C4Co3FeLu2Y2 (#115) by r2SCAN meta-GGA => shear modulus 68 GPa, Young's modulus 175 GPa